DFT results

r²SCAN+U run on tetragonal Ca2NiCoO6 (I4/m) finished: density = 4.70 g/cm³
r²SCAN+rVV10 run on NbW2Te2Se4 (P3m1) finished: density = 8.19 g/cm³